{"formula": "ordered In0.25Al0.75As0.25P0.75", "sg": "Pmm2", "xc": "DFT (r2SCAN)", "incompressibility [GPa]": 81}
{"formula": "InGa2P2Sb", "sg": "Cm", "xc": "PET-OMAD-S (machine-learned potential)", "remark": "without LO-TO splitting", "highest phonon wavenumber at q = 0 (without LO–TO splitting) [cm^-1]": 353}
{"formula": "Nb5Te4", "sg": "I4/m", "xc": "r²SCAN+SOC", "density of electronic states g(E) within roughly 0.4 eV on either side of the Fermi level [states/eV per atom]": 0.596}
{"formula": "SrCa3Ag8Al8", "sg": "I4mm", "xc": "hybrid DFT (HSE06)", "calculated E_gap [eV]": 0.00}
{"formula": "TiV2", "case": "(10-10) film, thickness ≈ 13 Å, Nb substituted for the outermost V", "xc": "HSEsol", "density of electronic states g(E) within roughly 0.2 eV on either side of the Fermi level [states/eV per atom]": 1.055}
{"formula": "In6AlN7", "sg": "R3m", "case": "N-site Ge (Ge_N) (site 5 of 7), doped with 14.3% germanium", "xc": "hybrid DFT (HSE06)", "remark": "doubtful", "net spin magnetization integrated over the cell [μB]": 0.125, "largest local magnetic moment (spin contribution) [μB]": 0.022}
{"formula": "VB3", "sg": "C2/m", "xc": "rMS-RPBEl", "density of electronic states g(E) within roughly 0.4 eV on either side of the Fermi level [states/eV per atom]": 0.178}
{"formula": "Ca5MnP4", "sg": "Cm", "case": "(010) surface, 8.1 Å film", "xc": "HSE12s", "remark": "not the ground state", "calculated E_gap [eV]": 0.47}
{"formula": "Al8P7As", "sg": "Amm2", "case": "Hg substituting for Al (site 6 of 6), 1 in 16", "xc": "DFT (LDA)", "calculated largest gap near EF [eV]": 1.271, "calculated energy separation between the highest filled and lowest empty states [eV]": 0.000}
{"formula": "Ga3NAsSb", "sg": "Imm2", "xc": "SCAN+rVV10", "density of electronic states g(E) within roughly 0.2 eV on either side of the Fermi level [states/eV per atom]": 0.175}
{"formula": "YFe4As2", "sg": "P4_2/mnm", "xc": "PBEsol+DMFT", "highest long-lived on-site d-electron moment in the paramagnetic (PM) phase [μB]": 1.460, "max. d-shell μ_inst [μB]": 2.221}
{"formula": "PtZn3", "sg": "Pmmn", "case": "Pt-site Au (Au_Pt), 1-in-8 replacement", "xc": "DFT (PBEsol)", "density of electronic states g(E) within roughly 0.4 eV on either side of the Fermi level [states/eV per atom]": 0.271}